Calculated properties

With HSE06, we obtain for SnPtS4 (space group P2/c) an energy relative to the Imma ordering of -9.463 meV atom⁻¹.